Computed values

| Compound | Space group | Case | Method | Remark | Result | experiment |
|---|---|---|---|---|---|---|
| YNiC | P4/mmm | - | DFT (r2SCAN) | - | density 5.79 g/cm^3; energy above the convex hull of competing phases 97 meV per atom; cohesive energy Ec 5.84 eV/atom; Fermi-level density of states 0.50 per eV per atom | - |
| NaTlSe | F-43m | - | hybrid DFT (HSE06) | - | calculated bandgap 1.47 eV | - |
| CaCl2-type platinum dioxide | - | - | r2SCAN+rVV10 | - | density 11.84 g/cm^3; energy above the convex hull of competing phases -169 meV per atom; cohesive energy Ec 4.61 eV/atom | PtO2 (phase not stated): density = 10200 kg/m³ (298 K) |
| K2Na3C2N7 | #1 | - | r2SCAN, of the electrons alone, at long wavelengths | - | optical refractive index 1.628; n_max − n_min 0.157 | - |
| CdBaSe2 | #156 | - | r2SCAN+rVV10 | - | formation energy -1.41 eV/atom | - |
| scandium oxyiodide (ScOI) | #12 | - | r2SCAN+D4 | - | smallest energy separation to the next band among states near the valence band maximum 0.01 eV; effective hole mass mh* along the direction of smallest mass 0.29 m_0; maximum eigenvalue of the hole effective-mass tensor 39.28 m_0; energy separation between the highest and second-highest valence bands at the VBM k-point 0.04 eV; mean valence-band hole mass parallel to the layers 0.53 m_0 | - |
| Ba4Pd3Si5 | P-6m2 | - | r2SCAN, from the Fermi surface | - | average Drude plasma frequency 2.13 eV | - |
| Be2PtRu | #225 | wavelength: 633, thickness: 10 | DFT (PBEsol) | - | average C_abs/V of a small sphere in water (λ = 700–1350 nm) 3.6 μm² per μm³; imaginary part of the interband dielectric function averaged over 800–2500 nm 20.2 | - |
| double perovskite IrYBa2O6 | - | - | DFT (r2SCAN) | - | lowest principal plasma energy 1.86 eV; solar absorptance of a flat surface 79 %; −ε′/ε″ (633 nm) 0.00; reflectivity R(λ = 633 nm) 16 %; visible light transmittance of a film 10 nm thick 81 %; reflectivity difference ΔR between polarisations at λ = 633 nm 0 points | - |
| Li4BN2(N3) | Cmmm | - | hybrid DFT (HSE06) | - | formation energy -0.52 eV/atom | - |
| Hf2Sm2O7 | #227 | - | hybrid DFT (HSE06) | 4f levels left out | calculated bandgap 5.22 eV | - |
| TaIrBa2O6 | #225 | - | DFT (r2SCAN) | - | high-frequency dielectric constant ε∞ 6.01 | - |